First-principles data

With PET-OMAD-S (machine-learned potential), we obtain for SnPb3Ge2Si2 in C2, monoclinic an aggregate shear-wave velocity V_S of 1.690 km s⁻¹ and a Debye temperature from elastic wave velocities of 182.4 K.

With DFT (PBEsol), we obtain for AgPt3 in Pmmm, orthorhombic an aggregate shear-wave velocity V_S of 1.794 km s⁻¹ and a Debye temperature from elastic wave velocities of 242.8 K.